| Crystal | System | Theory | Remark | Log10 of the reaction probability per collision from the gas (300 °C, if the layer doesn't block it) |
|---|---|---|---|---|
| reaction CH<sub>3</sub>CH<sub>2</sub>I* → CH<sub>3</sub>CHI* + H* on Ru(0001) precovered with 1.3 DMPD per nm² | 1.59 nm² cell, dmpd: 2,4-dimethylpentadienyl | harmonic transition-state theory on r2SCAN+rVV10//rev-vdW-DF2 | the same calculation in rev-vdW-DF2 missed its lab check on clean surfaces' barriers; any barrier to entering the layer is left out; only an estimate, as no saddle converged; further bonds break past the saddle | 0.0 |